With HSE06 hybrid DFT, we obtain for an oxygen divacancy in m-HfO2 (charge +1, spin 1/2, on the O site with 4 Hf at a mean 2.20 Å and the O site with 3 Hf at a mean 2.08 Å, about C1 symmetry, nucleus: Hf with 7 O at 2.04 to 2.25 Å, 3.39 Å from the atom with the most spin) (remark: hardly checked against measurements for such a metal; the orbital term is left out, and may be large; the isotropic part lacks core polarization) an isotropic hyperfine coupling constant of ¹⁷⁷Hf of 10.7 MHz and a ¹⁷⁷Hf anisotropic hyperfine parameter b (A∥ = a + 2b) of 0.29 MHz.